Computed values

* Cr3YBa2O8 [P4/mmm]: r²SCAN+U absorption of a small sphere in water (400 to 700 nm) 5.6 μm²/μm³, absorption of a small sphere in water (700 to 1350 nm) 2.0 μm²/μm³
* MgPt2In [Pmm2]: r²SCAN states at the Fermi level per eV per atom of its element (Pt 5d) 0.18, states at the Fermi level per eV per atom of its element (In 5s) 0.036, states at the Fermi level per eV per atom of its element (In 5p) 0.27
* La6SbAs3Se2 [C2/m]: r²SCAN+rVV10 states at the Fermi level per eV per atom of its element (La 5d) 0.48, states at the Fermi level per eV per atom of its element (La 4f) 0.076, states at the Fermi level per eV per atom of its element (Sb 5s) 0.002, states at the Fermi level per eV per atom of its element (Sb 5p) 0.10, states at the Fermi level per eV per atom of its element (As 4s) 0.001, states at the Fermi level per eV per atom of its element (As 4p) 0.062
* Au2MnCuO6 [C2/c]: r²SCAN+U volume 11.5 Å³/atom
* Zn2RhY3 [Cmmm]: r²SCAN interband ε2 (0.5 eV) 89, interband ε2 (0.75 eV) 47, interband ε2 (1 eV) 29, interband ε2 (1.25 eV) 21, interband ε2 (1.5 eV) 15, interband ε2 (2 eV) 11
* Rh4RuCr3 [I4/mmm]: r²SCAN mean Bader charge (Cr) 0.85 e, mean Bader charge (Ru) -0.08 e, mean Bader charge (Rh) -0.62 e
* AlLi2Br5 [Pnnm]: r²SCAN+rVV10 calculated least direct gap 4.60 eV
* ordered Mg0.75Cd0.25Po [P-43m]: r²SCAN+rVV10 electrons per atom (filled shells, Cd 4d) 10, band centre from the valence band top (filled shells, Cd 4d) -8.09 eV, electrons per atom (filled shells, Po 6p) 5.2, band centre from the valence band top (filled shells, Po 6p) -1.56 eV
* AlCuPt6 [P4/mmm]: r²SCAN permittivity at 633 nm (ε1) -8.3, permittivity at 633 nm (ε2) 25
* SrHf4P6O24 [R-3]: r²SCAN with spin–orbit coupling valence spin splitting 0.00 meV, valence spin splitting coefficient α 0.00 eV Å, conduction spin splitting 0.00 meV, conduction spin splitting coefficient α 0.00 eV Å
* CoTl2Cl2F2 [C2/m]: r²SCAN+U+rVV10 volume 21.2 Å³/atom
* Ga8Mg [I4/mmm]: r²SCAN formation energy 0.07 eV/atom
* CrCu2Br6 [C2/c]: r²SCAN mean spins with what they induce (Cr) 2 μB
* Ti3O4 [Fmm2]: r²SCAN+U bulk over shear modulus 1.76, longitudinal sound speed 8.51 km/s, transverse sound speed 4.84 km/s, mean sound speed 5.38 km/s, Debye temperature 731 K, minimum lattice thermal conductivity 2.1 W/(m K)
* Al5Ga4Zn2 [P-1]: r²SCAN formation energy 0.09 eV/atom
* CuMgCa3 [P21/m]: r²SCAN density 2.21 g/cm³